First-principles data

Within r²SCAN and HSE06, BaCuO2 (space group Cmcm, no. 63) is found to have a frequency of the highest polar LO mode of 546 cm^-1.
Within r2SCAN meta-GGA, Ba2TbSbO6 (space group Fm-3m, no. 225) (remark: has imaginary modes) is found to have a frequency of the highest polar LO mode of 713 cm^-1.
PbS (space group I4/mmm, no. 139) was studied in r²SCAN and r²SCAN+rVV10, where its frequency of the highest polar LO mode equals 269 cm^-1. When PbS (Fm-3m) is measured, the zone-centre LO phonon is 212 cm⁻¹ (single crystal, 298 K, infrared reflectivity oscillator fit).
Within r²SCAN and r²SCAN+rVV10, BaSn2S5 (space group Pccn, no. 56) is found to have a frequency of the highest polar LO mode of 358 cm^-1.